GaAlN2 [P3m1], (11-20) surface, 9.4 Å film by PBE0@PBE -> electron affinity 2.75 eV
Ga2SeS [R3m], sheet, 2 layers by PBE+D3(BJ) (remark: doubtful) -> electron affinity 3.85 eV
sodium yttrium sulfide [R-3m], (11-20)-oriented surface, film thickness 9.8 Å by PBEsol -> electron affinity 2.92 eV
wurtzite MgSe [P63mc], (11-20) surface, 6.3 Å film by PW91 -> electron affinity 3.22 eV
ordered Sn0.5Ge0.5 [Pmm2], (100)-oriented surface, hydrogen-terminated film, 11.0 Å thick by SCAN -> electron affinity 4.26 eV
ordered Hf0.5Zr0.5O2 [Pc], (010)-oriented surface, film thickness 10.1 Å by PBEsol -> electron affinity 3.68 eV
α-cristobalite silica [P41212], (001)-oriented surface, film thickness 8.8 Å by r²SCAN -> electron affinity 4.19 eV; vs experiment: SiO2 (phase not stated): electron affinity 0.9 eV
mercury telluride, (110)-cut slab, approx. thickness 12 Å, Se instead of the outermost Te by LDA -> electron affinity 5.06 eV